{"compound": "S-decorated Σ9 (221)[1-10] symmetric tilt grain boundary in fcc Ir", "system": "replacing Ir, 4.51 solute atoms per nm²", "method": "r2SCAN + Landauer transport", "remark": "this method missed its lab check on pure metals' clean boundaries; may not be converged", "solute-induced increase in specific grain boundary resistance [fΩ m²]": 0.158, "RA product [fΩ m²]": 0.792, "average probability of electron reflection [%]": 60.8, "area-normalized Landauer conductance [×10¹⁵ S/m²]": 0.7667}
{"compound": "Ag at the Σ3 (111)[1-10] symmetric tilt grain boundary in bcc Mo", "system": "replacing Mo, 2.91 solute atoms per nm²", "method": "r2SCAN + Landauer transport", "remark": "this method missed its lab check on pure metals' clean boundaries; may not be converged", "solute-induced increase in specific grain boundary resistance [fΩ m²]": 0.228, "RA product [fΩ m²]": 1.01, "average probability of electron reflection [%]": 55.1, "area-normalized Landauer conductance [×10¹⁵ S/m²]": 0.5430}
{"compound": "F at the Σ75 (3 -4 0)/(2 -11 10) 52.2° asymmetric GB in CsCl-type RuAl", "system": "lowest configuration found in the search, areal density 3.0 solute atoms/nm²", "method": "PBEsol + Landauer transport", "remark": "the same calculation in r2SCAN missed its lab check on pure metals' clean boundaries; the solute changed the boundary's structure; without spin, though a magnetic state lies lower; may not be converged", "solute-induced increase in specific grain boundary resistance [fΩ m²]": 0.64, "RA product [fΩ m²]": 1.92, "R̄ (incident from (3 -4 0) grain) [%]": 72.3, "R̄ (incident from (2 -11 10) grain) [%]": 72.4, "area-normalized Landauer conductance [×10¹⁵ S/m²]": 0.3773}
{"compound": "Cl-decorated Σ7 (21-30)[0001] STGB of HCP Ru", "system": "replacing Ru, 3.28 solute atoms per nm²", "method": "LAK + Landauer transport", "remark": "the same calculation in r2SCAN missed its lab check on pure metals' clean boundaries; the solute changed the boundary's structure", "solute-induced increase in specific grain boundary resistance [fΩ m²]": 0.426, "RA product [fΩ m²]": 1.01, "average probability of electron reflection [%]": 59.6, "area-normalized Landauer conductance [×10¹⁵ S/m²]": 0.5925}
{"compound": "Sc at the Σ5 (310)[001] symmetric tilt grain boundary of Cu (fcc)", "system": "replacing Cu, 2.47 solute atoms per nm²", "method": "r2SCAN + Landauer transport", "remark": "this method missed its lab check on pure metals' clean boundaries; may not be converged", "solute-induced increase in specific grain boundary resistance [fΩ m²]": 0.149, "RA product [fΩ m²]": 0.302, "average probability of electron reflection [%]": 25.7, "area-normalized Landauer conductance [×10¹⁵ S/m²]": 0.8507}
{"compound": "symmetric Σ7 (321)[-111] tilt grain boundary in NiAl (CsCl structure) decorated with Cl on Ni sites", "system": "areal solute density 1.09 atoms/nm²", "method": "r2SCAN + Landauer transport", "remark": "this method missed its lab check on pure metals' clean boundaries; may not be converged", "solute-induced increase in specific grain boundary resistance [fΩ m²]": 0.031, "RA product [fΩ m²]": 0.770, "average probability of electron reflection [%]": 44.6, "area-normalized Landauer conductance [×10¹⁵ S/m²]": 0.5789}
{"compound": "C_i at the asymmetric 104° (2 -3 5)/(-1 0 -1) GB in NiSi (MnP type)", "system": "number 18 of 147 candidate sites, most stable first, ranked by a machine-learned force field, solute areal density 0.79 nm⁻²", "method": "r2SCAN + Landauer transport", "remark": "this method missed its lab check on pure metals' clean boundaries; may depend on the cell's size; may not be converged", "solute-induced increase in specific grain boundary resistance [fΩ m²]": 0.1, "RA product [fΩ m²]": 2.04, "R̄ (incident from (2 -3 5) grain) [%]": 53.3, "R̄ (incident from (-1 0 -1) grain) [%]": 56.7, "area-normalized Landauer conductance [×10¹⁵ S/m²]": 0.2699}
{"compound": "Σ5 (210)[001] symmetric tilt grain boundary of Cu3Au-type Al3Sc with substitutional W on Al sites", "system": "areal solute density 0.89 atoms/nm²", "method": "LAK + Landauer transport", "remark": "the same calculation in r2SCAN missed its lab check on pure metals' clean boundaries; may not be converged", "solute-induced increase in specific grain boundary resistance [fΩ m²]": 0.55, "RA product [fΩ m²]": 2.11, "average probability of electron reflection [%]": 54.8, "area-normalized Landauer conductance [×10¹⁵ S/m²]": 0.2597}
{"compound": "Cu-decorated Σ5(001) twist GB in fcc-Rh", "system": "replacing Rh, 1.38 solute atoms per nm²", "method": "PBEsol + Landauer transport", "remark": "the same calculation in r2SCAN missed its lab check on pure metals' clean boundaries; may not be converged", "solute-induced increase in specific grain boundary resistance [fΩ m²]": 0.019, "RA product [fΩ m²]": 0.440, "average probability of electron reflection [%]": 51.0, "area-normalized Landauer conductance [×10¹⁵ S/m²]": 1.159}